{"compound": "Pd3Te4", "space_group": "C2/m", "lab value": "Pd1.5Te2 (alloy): band gap = 0 eV (a metal, no gap)", "method": "rev-vdW-DF2", "theoretical electronic band gap [eV]": 0.00}